r2SCAN gives Cu substituting for Si (site 2 of 3) in Fe11Si5 in Pm-3m (1 in 10) (remark: doubtful: the cells may be in different spin or electronic states, so their differences needn't come from the stated change) a length of lattice vector a of 5.615 Å, an average distance from the dopant site to its 8 nearest neighbors of 2.499 Å and a relative variation of the volume per atom of 4.332 %. r2SCAN predicts that Y substituting for Ca in cubic CaSiO3 perovskite in Pm-3m (7.14% Y) (remark: doubtful: the cell's symmetry or starting geometry may have kept it from a lower structure) has a length of lattice vector a of 3.588 Å, an average distance from the dopant site to its 12 nearest neighbors of 2.503 Å and a relative variation of the volume per atom of 1.448 %.